Within revTPSS, Sn₃Ag₁₂Sb [Pmm2, orthorhombic] (-3% uniaxial deformation along [100]) is found to have a calculated bandgap energy of 0.00 eV.

WMoSe4 [P-6m2] was studied in optB88-vdW, where its V/N equals 21.5 Å³ per atom.

Within PET-OMat-S (machine-learned potential), NiCoSe₂ [P3̄m1, trigonal] ((0001) biaxial strain, ε = -1%) is found to have a strain energy Es of 1.688 meV/atom and a ⟨σ∥⟩ (tension positive) of -1.748 GPa.

NaLaPb2O6 [Amm2] was studied in DFT (LDA) (remark: doubtful), where its density of states within about 0.2 eV of the Fermi energy equals 0.044 states/eV per atom.